First-principles data

With BLYP, we obtain for the Cr-Fe compound Cr$_{4}$Fe in I4/m a density of states N(E) averaged over approximately E$_{F}$ ± 0.2 eV of 1.101 states/eV per atom, a spin polarization near the Fermi level of 26.14 % and a maximum local spin moment of 1.502 μ_B.